According to r²SCAN+U, a neutral O vacancy in Bi2MnO6 (space group P-31c) has a ΔM_tot per vacancy of 0.00 μB.

At the r2SCAN meta-GGA level, a neutral N vacancy in Ca2CuN2 (space group I4/mmm) shows a ΔM_tot per vacancy of -0.72 μB.

At the r²SCAN+rVV10 level, a neutral selenium monovacancy (V_Se) in NaY2GaSe4 (space group C2/m, monoclinic) shows a ΔM_tot per vacancy of 0.00 μB.

According to r2SCAN meta-GGA, a neutral silicon monovacancy (V_Si) in tetragonal SiS2 (space group I-42d, tetragonal) has a ΔM_tot per vacancy of 0.00 μB.

According to r2SCAN meta-GGA, a neutral Al vacancy in Be4Al5B11O28 (space group P2) has a ΔM_tot per vacancy of 3 μB.

According to r2SCAN meta-GGA, a neutral selenium monovacancy (V_Se) in KCuSe (space group P6_3/mmc, hexagonal) has a ΔM_tot per vacancy of 0.00 μB.

At the r2SCAN meta-GGA level, a neutral Cd vacancy in Ca2CdAs2 (space group Cmc21) shows a ΔM_tot per vacancy of 0.00 μB.

According to r²SCAN+U, a neutral O vacancy in Sr2NiWO6 (space group I4/m) has a ΔM_tot per vacancy of 2 μB.

According to r²SCAN+U, a neutral O vacancy in rock-salt CoO (space group Fm-3m) has a ΔM_tot per vacancy of 0.00 μB.

According to r2SCAN meta-GGA, a neutral oxygen monovacancy (V_O) in Ba2CoNbO6 (space group I4/mmm, tetragonal) has a ΔM_tot per vacancy of 4 μB.